DFT results

IrMn₆Pd (space group P-6m2) by DFT (PBE) (remark: doubtful) → density of states within about 0.2 eV of the Fermi level 0.775 states/eV per atom
GeLaNbO₈Si (space group I-4m2) by DFT (PBE) (remark: doubtful) → electron effective mass 2.59 m_e
ordered Sn₀.₁₂₅Si₀.₈₇₅C (space group P3m1), -3% uniaxial strain parallel to [11-20] by GFN1-xTB (tight binding) → energy relative to the unstrained cell 11.81 meV/atom, uniaxial stress, positive in tension -11.04 GPa
θ-NTa, [0001] axis strained by +3.6%, remaining dimensions unchanged by DFT (r2SCAN) → lowest optical phonon at the zone centre (negative if imaginary) 473.1 cm⁻¹